PdTa2S6 [#12], 2D sheet, 2-layer stack by rev-vdW-DF2 => average nearest-neighbor distance 2.411 Å, out-of-plane distance between the outermost atoms 9.520 Å, average interlayer distance d 5.863 Å